First-principles data

In2CdF4 [I4/mmm], (001) biaxial strain, ε_∥ = +3.6%, ε_⊥ = 0 by rVV10 (remark: without LO-TO splitting) -> highest optical phonon frequency at Γ 334 cm^-1
CsCl-type ruthenium monosilicide [Pm-3m], +3.38% [110]/[001] shear strain by PET-OMAD-S (machine-learned potential) (remark: without LO-TO splitting) -> highest optical phonon frequency at Γ 282 cm^-1